{"formula": "La4Y3AlO12", "sg": "P-1", "case": "(100) plane strained biaxially by +2.4%", "xc": "hybrid DFT (HSE06)", "calculated band gap Eg [eV]": 5.75}
{"formula": "BaLaFe2O5", "sg": "P4/mmm", "xc": "DFT-PBEsol", "magnetic moment per atom [μ_B/atom]": 0.79}
{"formula": "Pb4H6Cl10Si4", "sg": "P-1", "xc": "r²SCAN+D3(BJ)", "remark": "doubtful", "reciprocal of the direction-averaged inverse hole effective mass [m₀]": 5.082}
{"formula": "Rh2O3(II)-type Fe2O3", "sg": "Pbcn", "case": "-2.25% biaxial strain in the (100) plane, other dimensions held", "xc": "hybrid DFT (HSE06)", "magnetic moment per atom [μ_B/atom]": 2.00, "lab value": "unstrained Fe2O3 (γ, defect spinel, Fd-3m): saturation moment per atom 0.5 μB"}
{"formula": "CuSnO2", "sg": "C2/m", "xc": "r²SCAN+D3(BJ)-ATM", "maximum local spin moment [μ_B]": 0.621}
{"formula": "Ba5Mn5O13", "sg": "P4/m", "xc": "PET-OMat-S (machine-learned potential)", "incompressibility [GPa]": 100}
{"formula": "LiIr2AgO6", "sg": "R3", "case": "-1% strain applied along the [11-20] axis", "xc": "DFT-PBEsol", "electronic density of states near the Fermi level (within about 0.2 eV) [states/eV per atom]": 0.617, "total energy per atom referenced to zero strain [meV/atom]": 0.460, "uniaxial stress σ (positive in tension) [GPa]": -1.338}
{"formula": "Cs2NaCoC6N6", "sg": "Fm-3m", "xc": "DFT-PBEsol", "formation energy from the elements [eV atom⁻¹]": -0.16}
{"formula": "C12H12N2Te2", "sg": "P-1", "case": "at 3 GPa", "xc": "HSE06+D3", "calculated direct band gap [eV]": 1.999}
{"formula": "Zr4Ti2VBi", "sg": "Amm2", "xc": "DFT-PBEsol", "remark": "without LO-TO splitting", "highest phonon wavenumber at q = 0 (without LO–TO splitting) [1/cm]": 246}
{"formula": "Co5Al4Sn", "sg": "P4/mmm", "xc": "DFT (r2SCAN)", "lowest q = 0 optical phonon frequency ν_opt (minus sign if imaginary) [1/cm]": 77.72}
{"formula": "LiSeAsS", "sg": "Cm", "case": "-0.5% biaxial strain in the (100) plane", "xc": "DFT (r2SCAN)", "energy at which optical absorption first reaches 10 per micrometre [eV]": 0.794, "reflectivity R(λ = 589 nm) [%]": 38.07, "real refractive index (589 nm)": 2.924, "extinction coefficient at 589 nm": 1.867, "real refractive index (193 nm)": 2.111, "extinction coefficient at 193 nm": 1.410}
{"formula": "DyPd2Pb", "sg": "Fm-3m", "xc": "PBEsol+SOC", "electronic density of states near the Fermi level (within about 0.2 eV) [states/eV per atom]": 2.028, "maximum local spin moment [μ_B]": 4.562, "magnitude of the largest atomic orbital magnetic moment [μ_B]": 3.033}
{"formula": "ordered ScIn0.5Ga0.5O3", "sg": "R3", "case": "[11-20] axis strained by +1.5%, remaining dimensions unchanged", "xc": "AM05", "calculated direct band gap [eV]": 3.127}
{"formula": "SnPtS3Te", "sg": "P3m1", "case": "[11-20] axis strained by +1.6%, remaining dimensions unchanged", "xc": "TPSS", "electronic density of states near the Fermi level (within about 0.2 eV) [states/eV per atom]": 0.230}
{"formula": "Rb2TeSeS4", "sg": "P1", "case": "-1.2% uniaxial strain along [001]", "xc": "DFT-PBEsol", "mean atomic volume [Å3/atom]": 30.2}